DFT results

With DFT (r2SCAN), we obtain for 1T-palladium diselenide (+1% uniaxial strain along [0001]) a mean transverse strain of -0.151 %.